Computed values

PBEsol on HSE06 geometries predicts that H in an interstitial position paired with a Mg atom occupying an Al lattice site in α-aluminium oxide (charge -1, spin 1/2, about C3 symmetry, nucleus: H with 1 Mg at 1.90 Å, 1 Al at 1.91 Å and 6 O at 2.03 to 2.10 Å, part of the defect and with the most spin) (remark: this charge is never the stable one) has a ¹H Fermi contact coupling of 1287 MHz, an axial component b of the ¹H hyperfine tensor (with A∥ = a + 2b) of 7.60 MHz and a Voronoi spin population of the atom of 0.624 electrons.
DD-PBE0 on HSE06 geometries predicts that H in an interstitial position paired with H in an interstitial position in m-hafnium dioxide (charge -1, spin 1/2, about Ci symmetry, nucleus: H with 1 H at 0.84 Å and 2 Hf at 2.05 to 2.48 Å, part of the defect and with the most spin, mean of 2 alike) (remark: this charge is never the stable one) has a ¹H Fermi contact coupling of 138 MHz, an axial component b of the ¹H hyperfine tensor (with A∥ = a + 2b) of 14.0 MHz and a Voronoi spin population of the atom of 0.208 electrons.